Calculated properties

- amorphous SiO2 film surface with an areal OH density of 4.1/nm², reaction O-H* + Zr(NMe2)4 → O-Zr(NMe2)3* + HNMe2 (Zr(NMe2)4 = tetrakis(dimethylamido)zirconium) at a full inhibitor layer of acetic acid (bound by AcOH + OH* → C2H3O2* + H2O; 3.4 per nm²), lateral cell area 1.45 nm², under 10 Pa of gas: transition-state theory on rev-vdW-DF2//r2SCAN+rVV10 (remark: not checked against measurements; from a constrained structure, not a true saddle; one patch of a glass that a learned potential made; the slab has a lower form; with estimated vibrations) log k (base 10, k in s⁻¹) for the surface reaction from the adsorbed state at 250 °C 2.6